At the HSE level, the Os_{i} defect in diamond cubic Si (charge +1, spin 1/2, about D2d symmetry, nucleus: Os with 10 Si at 2.45 to 2.75 Å, part of the defect and with the most spin) (remark: transition-metal guests' couplings missed their lab check; sensitive to the k-mesh; the orbital term is left out, and may be large; the isotropic part lacks core polarization; in a test radical the isotropic part was over 25% off the all-electron value) shows a ¹⁸⁹Os hyperfine anisotropy (A∥ − A_iso)/2 of 37.4 MHz. According to PBEsol on HSE06 geometries, the Os_{Ga} defect in monoclinic ZnGaInO4 in P2/m (Ga and Zn ordered in rows, charge +2, spin 1/2, about Cs symmetry, nucleus: Os with 5 O at 1.82 to 2.06 Å, part of the defect and with the most spin) (remark: transition-metal guests' couplings missed their lab check; the orbital term is left out, and may be large; the isotropic part lacks core polarization) has a ¹⁸⁹Os hyperfine anisotropy (A∥ − A_iso)/2 of -74.9 MHz. According to r2SCAN on HSE06 geometries, the Os_{Si} defect in alpha-quartz SiO2 in P3221 (charge +1, spin 1/2, about C2 symmetry, nucleus: Os with 4 O at 1.80 to 1.83 Å, part of the defect and with the most spin) (remark: transition-metal guests' couplings missed their lab check; the orbital term is left out, and may be large; the isotropic part lacks core polarization; in a test radical the isotropic part was over 25% off the all-electron value) has a ¹⁸⁹Os hyperfine anisotropy (A∥ − A_iso)/2 of -65.7 MHz.